First-principles data

| Compound | Symmetry | System | Theory | Remark | Result |
|---|---|---|---|---|---|
| amorphous Ga-Zn-O with Ga:Zn = 1:1 | - | Zn atom (with a share of the trapped electrons; neighbours O at 1.98, 1.98 and 2.29 Å; nearest metal Zn at 2.51 Å; 2.93 Å from the defect) at interstitial H (charge -1; as a hydroxyl; nearest metals Ga at 2.3 Å, Zn at 2.5 Å, Zn at 2.8 Å, Zn at 2.9 Å and Zn at 3.0 Å) | r2SCAN | not checked against measurements; a learned potential made the glass; metals trap two of the electrons, and in HSE06 such forms are almost never as stable as charge +1; includes a lasting rearrangement of the glass; without the cell's charged background, about 0.2 eV higher per unit of positive charge; with the core hole its sign may differ | initial-state Zn 1s binding energy relative to the average for zinc in the defect-free film 0.75 eV; initial-state ΔBE(Zn 1s) vs. the same atom without the defect 1.35 eV |
| Al | Fm-3m | free-standing 1.2 nm thick (100) film, 6 atomic layers | r2SCAN | - | density of states at the Fermi level 0.368 states/(eV atom) |
| (100) surface of HfF4 | - | top Hf atom (originally bonded to 6 F) carrying 3 Cl (the surface has 3 F fewer), 1.52 nm² cell | r2SCAN+rVV10 | a state may be metastable | Bader charge on Hf 2.71 e; Σq_Bader over the ligands -1.85 e; outward displacement of the Hf atom 0.10 angstrom; minimum bond length of the Hf atom to the surface 2.09 angstrom; remaining back-bond count of the Hf atom to the surface 4 |
| amorphous 1:1:4 indium-gallium-zinc oxide | - | Zn atom (bonded to 4 O at 1.97 to 2.10 Å), defect-free, quenched sample 2 | LAK on r2SCAN geometries | such values missed their lab check; a learned potential made the glass | ⁶⁷Zn quadrupolar coupling constant C_Q 20.5 MHz |
| antipolar Pbca HfO2 co-doped with 6.25% Y and 3.12% Si on the cation sublattice and charge-compensated by 1.56% vacancies on the O sublattice | - | stress-free, one quasi-random Hf29Y2SiO63 cell | HSE06 on r2SCAN+rVV10 geometries | not checked against measurements | calculated band gap (counting any defect levels) 5.87 eV |
| rhombohedral LiNbO3 | R3c | LiNbO3-type structure, in tension along [0001], other stresses relaxed | r2SCAN | past the first instability in r2SCAN | stored elastic energy at 27.5% elongation 328.0 meV/atom |
| Ga2O3 in the amorphous phase | - | O atom (bonded to 4 Ga at 1.90 to 2.01 Å), defect-free, quenched sample 2 | r2SCAN with semicore states | such values missed their lab check; a learned potential made the glass | C_Q(¹⁷O) -0.74 MHz |
| Si-precovered (15.4 adatoms/nm²) mixed Co/Si termination of CoSi(100) with one C adatom added | - | 1.17 nm² cell | rev-vdW-DF2 | the surface itself rearranges | smallest bond length between C of the adsorbate and Si of the surface 1.84 angstrom |
| single Ru adatom on Cu(100) with In in a quarter of its top layer | - | - | r2SCAN+rVV10 | this method missed its lab check on metal adatoms; the adatom is metastable, as it's lower once it enters or rearranges the surface; the added element's arrangement is assumed | ΔE_ads from the free atom (negative = exothermic) -3.819 eV |
| TiN(100) (clean surface) | - | pyridine adsorbed, 1.16 nm² cell, gas at 10 Pa | transition-state theory on optB88-vdW//r2SCAN+rVV10 | not checked against measurements | log10 of the equilibrium site occupancy (fraction of sites) by the intact molecule at 250 °C, neglecting reactions -3.8 |
| HF-mediated Si–N bond breaking with H3O⁺ participation in the SiF3-N(SiH3)2 cluster model of SiN_x in aqueous media | - | 3 further explicit waters, etchant at 1 mol/L, its parts already together, associative path | r2SCAN-D4/SMD//B3LYP-D4 | this method missed its lab check | ΔG of the reactant complex vs. separated reactants (25 °C) 32.5 kJ mol⁻¹; Gibbs free energy of the first transition state (Si-F bond formation and H transfer) relative to the separated reactants at 25 °C 47.1 kJ mol⁻¹; Gibbs energy change from the separated reactants to the first intermediate (adduct) at 25 °C 33.3 kJ mol⁻¹; G(TS2) − G(separated reactants) for H transfer at 25 °C 33.8 kJ mol⁻¹; Gibbs free energy of the second intermediate (adduct) relative to the separated reactants at 25 °C 4.1 kJ mol⁻¹; G_rel of the 3rd TS (Si-N bond-breaking step, T = 25 °C, zero at isolated reactants) 12.3 kJ mol⁻¹ |
| gaseous Si(iPr)F3⁻ | - | doublet, anion of: trifluoro(isopropyl)silane | ωB97X-D3(BJ) | the ion is at best metastable | lowest Hirshfeld spin population among the fluorine atoms 0.03; maximum Hirshfeld spin population on a single F atom 0.10 |
| gaseous BMe2(SMe)⁺ | - | doublet, cation of: (methanethiolato)dimethylborane | ωB97X-D3(BJ) | - | r(B-C) (center to ligand) 1.545 angstrom; r(B-S) 1.913 angstrom; θ(C–B–C) 130 deg; θ(C–B–S) 115 deg |
| AlN(0001) surface terminated by NH2 on three quarters of the top Al and by NH3 on the remaining quarter | - | reaction N-H* + Ru(EtCp)(dmpd) → N-Ru(EtCp)* + Hdmpd (Ru(EtCp)(dmpd) = (2,4-dimethylpentadienyl)(ethylcyclopentadienyl)ruthenium), 1.00 nm² cell, gas at 10 Pa | transition-state theory on r2SCAN+rVV10 | this method missed its lab check on sticking probabilities; a higher saddle may lie on the way; crowded by its periodic images; the polar slab has an unscreened field | Arrhenius activation energy at 250 °C, relative to the adsorbed state 2.74 eV; log10 of the frequency factor for reaction of the adsorbed molecule in s⁻¹ at 250 °C 12.7; log10(k/s⁻¹) from the adsorbed state at 250 °C -13.7; log10(k_rev/s⁻¹) at 250 °C 7.7; log10 of the reaction probability at 250 °C -24.7 |
| gas-phase reaction SiF3(O2CH) → SiF3 + O2CH | - | - | a collision-limit estimate on ωB97M-V//PBE0-D3(BJ) | not checked against measurements | upper bound on log10(k∞/s⁻¹) at 200 °C -39.7; upper bound on log10(k∞/s⁻¹) at 300 °C -29.5; upper bound on log10(k∞/s⁻¹) at 400 °C -22.3 |
| aqueous conversion of [Cu(CN)(H2O)3] (roughly tetrahedral, singlet, ligand bound by 1 C) to [Cu(CN)(H2O)] (linear, singlet, ligand bound by 1 C) | - | balanced by liquid water; ligand, in any protonation state: cyanide | LC-ωPBE-D3(BJ)/SMD//B3LYP-D4 with no outer waters | not checked against measurements | change in standard Gibbs free energy at 25 °C -12.9 kJ mol⁻¹ |